crystal, symmetry, system, method, result
discandium carbide, P-3m1, biaxially strained by -0.5% in the (0001) plane, WC, minimum optical phonon frequency ω_min at the Γ point (imaginary modes negative) 210.4 cm-1
Li4PbSb2, R-3m, -, r2SCAN, minimum optical phonon frequency ω_min at the Γ point (imaginary modes negative) 45.88 cm-1
CaMnRhP2, I-4m2, under uniaxial strain of +1% in the [100] direction, MACE-MPA-0 (machine-learned potential), minimum optical phonon frequency ω_min at the Γ point (imaginary modes negative) 143.8 cm-1
RbNa2CuO2, I4mm, -, PET-MAD-S 1.6+D3(BJ) (machine-learned potential), minimum optical phonon frequency ω_min at the Γ point (imaginary modes negative) 63.81 cm-1
Cu2CdZrS2Se2, Fmm2, -, SevenNet-0 (machine-learned potential), minimum optical phonon frequency ω_min at the Γ point (imaginary modes negative) 35.44 cm-1
GaAlBP3, C2221, -, PET-MAD-S 1.6 (machine-learned potential), minimum optical phonon frequency ω_min at the Γ point (imaginary modes negative) 128.3 cm-1; isotropic average of the lattice thermal conductivity tensor at 300 K 47.76 W/(m·K); orientation-averaged phonon thermal conductivity at 300 K for isotopically pure material 49.51 W/(m·K)
Si3Ge2Sn, I-4m2, -, PBEsol, minimum optical phonon frequency ω_min at the Γ point (imaginary modes negative) 62.31 cm-1; isotropic average of the lattice thermal conductivity tensor at 300 K 22.63 W/(m·K); lattice contribution to the thermal conductivity normal to the c axis at 300 K 26.43 W/(m·K); orientation-averaged phonon thermal conductivity at 300 K for isotopically pure material 24.88 W/(m·K)
Ta2W2Re, I4mm, -, r2SCAN, minimum optical phonon frequency ω_min at the Γ point (imaginary modes negative) 105.1 cm-1
CoNiCu, I4mm, -, r2SCAN, minimum optical phonon frequency ω_min at the Γ point (imaginary modes negative) 162.9 cm-1
Ba2SrAs2, P-3m1, -, PBEsol, minimum optical phonon frequency ω_min at the Γ point (imaginary modes negative) 70.01 cm-1
Zn3Al, Pm-3m, -, PET-OMat-S (machine-learned potential), minimum optical phonon frequency ω_min at the Γ point (imaginary modes negative) 98.68 cm-1
Ag2CdGeSe3Te, Cm, biaxially strained by -0.8% in the (010) plane, vdW-DF2, minimum optical phonon frequency ω_min at the Γ point (imaginary modes negative) 20.95 cm-1
orthorhombic cesium lead tribromide, -, under uniaxial strain of -0.8% in the [010] direction, PBEsol, "minimum optical phonon frequency ω_min at the Γ point (imaginary modes negative) 18.66 cm-1; orientationally averaged electronic relative permittivity ε_r,∞ 4.092; zero-frequency electronic refractive index (directional average) 2.023"
BaAlGaSe4, Ama2, -, PBEsol, "minimum optical phonon frequency ω_min at the Γ point (imaginary modes negative) 32.24 cm-1; orientationally averaged electronic relative permittivity ε_r,∞ 5.889; zero-frequency electronic refractive index (directional average) 2.427"
HgZn7S7Se, P3m1, -, PBEsol, minimum optical phonon frequency ω_min at the Γ point (imaginary modes negative) 17.69 cm-1
TaPd2, Immm, under uniaxial strain of -1.5% in the [001] direction, r2SCAN, minimum optical phonon frequency ω_min at the Γ point (imaginary modes negative) 117.1 cm-1
C9Si, R3m, -, GFN1-xTB (tight binding), minimum optical phonon frequency ω_min at the Γ point (imaginary modes negative) 216.5 cm-1
Cs3AuC4N4, R3c, -, HSE06, minimum optical phonon frequency ω_min at the Γ point (imaginary modes negative) 22.34 cm-1
TiIrRhPt, Pmmm, -, HSE06, minimum optical phonon frequency ω_min at the Γ point (imaginary modes negative) 125.5 cm-1
InAl7N5AsP2, Pm, -, SOGGA11, minimum optical phonon frequency ω_min at the Γ point (imaginary modes negative) 66.21 cm-1
ScCoZn, Imma, -, PET-OMat-S (machine-learned potential), minimum optical phonon frequency ω_min at the Γ point (imaginary modes negative) 42.15 cm-1
FrAgF5, C2/m, biaxially strained by -1% in the (010) plane, PBEsol, minimum optical phonon frequency ω_min at the Γ point (imaginary modes negative) 42.91 cm-1
BaCd2PtSi, I4mm, -, PBEsol, minimum optical phonon frequency ω_min at the Γ point (imaginary modes negative) 71.43 cm-1; basal-plane resistivity due to electron-phonon scattering at 300 K 32.34 μΩ-cm; phonon-limited resistivity along the c axis at 300 K 14.70 μΩ-cm; electron-phonon interaction constant lambda 0.370; average distance an electron travels between collisions at 300 K 9.010 nm
Sc6O, P-31m, under uniaxial strain of -1.5% in the [0001] direction, r2SCAN, minimum optical phonon frequency ω_min at the Γ point (imaginary modes negative) 154.7 cm-1